heavily doped SiGe (F-43m) with 1.56% substitution of Si by Mg ([Mg] = 3.7×10²⁰ cm⁻³), chemically ordered alloy, periodic neutral impurities, r2SCAN lattice of the undoped host, spin-orbit coupling neglected
functional: TASK on r2SCAN geometries
remark: not checked against measurements; its carriers are neither clearly free nor bound
total magnetic moment per dopant: 0.20 μ_B
Mg magnetic moment: 0.01 μ_B
magnetic moment μ_NN on the neighbors of Mg: 0.05 μ_B

GaAlAs2:O (P-4m2, [O] = 6.8×10²⁰ cm⁻³, 3.12% of As sites), ordered alloy, neutral dopant supercell, cell not relaxed after doping (undoped r2SCAN lattice), m site, no spin-orbit
functional: r2SCAN
remark: not checked against measurements; another form is close in energy, and other methods may prefer it
total magnetic moment per dopant: 0.97 μ_B
O magnetic moment: 0.05 μ_B
magnetic moment μ_NN on the neighbors of O: 0.25 μ_B

α-Ga2O3 (R-3c) with a 6.25% Mo fraction on the Ga sublattice (2.6×10²¹ cm⁻³), neutral dopants on a regular lattice, r2SCAN cell of the dopant-free crystal, SOC off
functional: r2SCAN
remark: not checked against measurements
total magnetic moment per dopant: 3 μ_B
Mo magnetic moment: 2.48 μ_B
magnetic moment μ_NN on the neighbors of Mo: 0.14 μ_B

rutile GeO2 (P42/mnm) with Mo on 4.17% of the Ge sites (1.5×10²¹ cm⁻³), periodic array of neutral dopants, at the undoped r2SCAN lattice, no spin-orbit coupling
functional: r2SCAN
remark: not checked against measurements
total magnetic moment per dopant: 2 μ_B
Mo magnetic moment: 1.65 μ_B
magnetic moment μ_NN on the neighbors of Mo: 0.05 μ_B

Ca-substituted GaN (P63mc, Ga-site dopant fraction 1.39%, dopant density 6.1×10²⁰ cm⁻³), neutral dopants on a regular lattice, r2SCAN cell of the dopant-free crystal, SOC off
functional: TASK on r2SCAN geometries
remark: not checked against measurements; its carriers are neither clearly free nor bound
total magnetic moment per dopant: 0.76 μ_B
Ca magnetic moment: 0.02 μ_B
magnetic moment μ_NN on the neighbors of Ca: 0.28 μ_B

V-doped ZnO (P63mc, 6.25% of Zn sites substituted, 2.6×10²¹ cm⁻³), neutral dopants on a regular lattice, r2SCAN cell of the dopant-free crystal, SOC off
functional: LAK on r2SCAN geometries
remark: not checked against measurements
total magnetic moment per dopant: 2.05 μ_B
V magnetic moment: 1.86 μ_B
magnetic moment μ_NN on the neighbors of V: 0.03 μ_B

4H-SiC (space group P6₃mc) in which Mg replaces 6.25% of the Si atoms (3.0×10²¹ cm⁻³), neutral dopants periodically arranged on quasi-cubic sites (4 C neighbors, symmetry 3m), undoped lattice constants from r2SCAN, SOC omitted
functional: TASK on r2SCAN geometries
remark: not checked against measurements; another form is close in energy, and other methods may prefer it
total magnetic moment per dopant: 2 μ_B
Mg magnetic moment: 0.08 μ_B
magnetic moment μ_NN on the neighbors of Mg: 1.05 μ_B

Zn2SnO4 (P4122) with Ti on 12.5% of the Zn sites (3.1×10²¹ cm⁻³), periodic array of neutral dopants, site beside 6 O, at the undoped r2SCAN lattice, no spin-orbit coupling
functional: TASK on r2SCAN geometries
remark: not checked against measurements; dopant states pin the Fermi level, so the carrier count is an estimate
total magnetic moment per dopant: 1.28 μ_B
Ti magnetic moment: 1.12 μ_B
magnetic moment μ_NN on the neighbors of Ti: -0.11 μ_B